formula, case, theory, remark, result
Ruddlesden-Popper-type Ca3Ti2O7, "(001) film at 0% biaxial strain, space group Cmc21", PBEsol, not checked against measurements, "softest optical mode frequency at Γ (24 atoms per cell, LO-TO splitting not included) 103 cm⁻¹; maximum optical phonon frequency at Γ (24-atom cell, LO–TO splitting neglected) 789 cm⁻¹"
a (111) superlattice of rock-salt MgO and CaO, "1 and 1 cation planes in turn, stress-free, space group R-3m", PBEsol, not checked against measurements, "softest optical mode frequency at Γ (16 atoms per cell, LO-TO splitting not included) 176 cm⁻¹; maximum optical phonon frequency at Γ (16-atom cell, LO–TO splitting neglected) 512 cm⁻¹"
perovskite (SrTiO3)_4 containing 3 substitutional Ba at Sr positions, "lowest arrangement found, (111) film clamped to the lattice of SrRuO3, space group Pm", PBEsol, not checked against measurements; for one orientation of the dopants, "softest optical mode frequency at Γ (20 atoms per cell, LO-TO splitting not included) 100 cm⁻¹; maximum optical phonon frequency at Γ (20-atom cell, LO–TO splitting neglected) 800 cm⁻¹"
superlattice of alternating rutile TiO2 and SnO2 layers in the (001) orientation, "3 and 3 cation planes in turn, stress-free, space group Amm2", PBEsol, not checked against measurements, "softest optical mode frequency at Γ (36 atoms per cell, LO-TO splitting not included) 46 cm⁻¹; maximum optical phonon frequency at Γ (36-atom cell, LO–TO splitting neglected) 767 cm⁻¹"
TiO2 in the rutile structure with Nd on 2 of the Ti sites and 1 O site left vacant in 8 formula units, "most stable of the configurations tested, unstressed, P1 space group", PBEsol, not checked against measurements; the rutile cell is partly reconstructed, "softest optical mode frequency at Γ (23 atoms per cell, LO-TO splitting not included) 94 cm⁻¹; maximum optical phonon frequency at Γ (23-atom cell, LO–TO splitting neglected) 837 cm⁻¹"
anatase TiO2 co-doped with 1 Ba substituting for Ti and 2 interstitial H per 8 formula units, "most stable of the configurations tested, unstressed, P1 space group", PBEsol, not checked against measurements; its symmetry isn't settled, "softest optical mode frequency at Γ (26 atoms per cell, LO-TO splitting not included) 25 cm⁻¹; maximum optical phonon frequency at Γ (26-atom cell, LO–TO splitting neglected) 3477 cm⁻¹"
r-TiO2 (rutile phase), "(110) film clamped to the lattice of RhO2, space group Cmm2", PBEsol, not checked against measurements, "softest optical mode frequency at Γ (24 atoms per cell, LO-TO splitting not included) 47 cm⁻¹; maximum optical phonon frequency at Γ (24-atom cell, LO–TO splitting neglected) 826 cm⁻¹"
anatase TiO2 with 1 Sn for Ti in 16 formula units, "stress-free, space group P-4m2", PBEsol, not checked against measurements, "softest optical mode frequency at Γ (48 atoms per cell, LO-TO splitting not included) 65 cm⁻¹; maximum optical phonon frequency at Γ (48-atom cell, LO–TO splitting neglected) 811 cm⁻¹"
perovskite SrHfO3 with 1 Mg for Hf and 1 O vacancy in 8 formula units, "lowest arrangement found, stress-free, space group P1", PBEsol, not checked against measurements, "softest optical mode frequency at Γ (39 atoms per cell, LO-TO splitting not included) 59 cm⁻¹; maximum optical phonon frequency at Γ (39-atom cell, LO–TO splitting neglected) 833 cm⁻¹"
"(Y, Al) co-substituted perovskite SrTiO3 (3 Y on Sr sites and 3 Al on Ti sites per 8 formula units)", "one SQS supercell relaxed to zero stress, P1 symmetry", PBEsol, not checked against measurements, "softest optical mode frequency at Γ (40 atoms per cell, LO-TO splitting not included) 47 cm⁻¹; maximum optical phonon frequency at Γ (40-atom cell, LO–TO splitting neglected) 795 cm⁻¹"
perovskite-type CdHfO3, "R3c phase, no external stress", PBEsol, not checked against measurements, "softest optical mode frequency at Γ (20 atoms per cell, LO-TO splitting not included) 58 cm⁻¹; maximum optical phonon frequency at Γ (20-atom cell, LO–TO splitting neglected) 768 cm⁻¹"
TiO2 in the rutile structure with Al on 2 of the Ti sites and 1 O site left vacant in 16 formula units, "most energetically favorable configuration examined, (001) film with +1% biaxial misfit strain, symmetry Cm", PBEsol, not checked against measurements; the rutile cell can't hold a distortion that may lower it, "softest optical mode frequency at Γ (47 atoms per cell, LO-TO splitting not included) 60 cm⁻¹; maximum optical phonon frequency at Γ (47-atom cell, LO–TO splitting neglected) 874 cm⁻¹"
perovskite TbScO3, "stress-free, space group Pnma", PBEsol, not checked against measurements, "softest optical mode frequency at Γ (20 atoms per cell, LO-TO splitting not included) 78 cm⁻¹; maximum optical phonon frequency at Γ (20-atom cell, LO–TO splitting neglected) 660 cm⁻¹"
anatase TiO2 supercell of 12 formula units containing 4 Ta substituted for Ti and 1 Ti vacancy, "most stable of the configurations tested, unstressed, P1 space group", PBEsol, not checked against measurements, "softest optical mode frequency at Γ (35 atoms per cell, LO-TO splitting not included) 64 cm⁻¹; maximum optical phonon frequency at Γ (35-atom cell, LO–TO splitting neglected) 990 cm⁻¹"
"Al-doped, O-deficient anatase TiO2 (2 Al_Ti + 1 V_O in 12 f.u.)", "one SQS supercell relaxed to zero stress, P1 symmetry", PBEsol, not checked against measurements, "softest optical mode frequency at Γ (35 atoms per cell, LO-TO splitting not included) 84 cm⁻¹; maximum optical phonon frequency at Γ (35-atom cell, LO–TO splitting neglected) 908 cm⁻¹"
Ruddlesden-Popper-type Ba3Ti2O7, "I4/mmm phase, (001) film, biaxial strain of -2%", PBEsol, not checked against measurements, "softest optical mode frequency at Γ (24 atoms per cell, LO-TO splitting not included) 76 cm⁻¹; maximum optical phonon frequency at Γ (24-atom cell, LO–TO splitting neglected) 770 cm⁻¹"